Calculated properties

compound; case; method; remark; charge state stable for all Fermi levels in the Si band gap [e]
a regular Si-Si bond with added 2 Cl near the interface of SiO2 on Si(001) (model 2); 1.9 Å into the Si from interface 1; hybrid DFT (HSE06); "one site in one model; shallow levels aren't counted; its depth differs with its charge"; 0.00